Formula  Symmetry  Theory  Energy below which phonons contribute half of the electrical resistivity at 77 K [meV]
Sr$_3$Mg$_3$In$_8$  Immm, no. 71  r²SCAN  7.9
Sr$_2$Rh$_4$ZnAs$_3$  P$\bar{4}$m2, no. 115  r²SCAN  8.8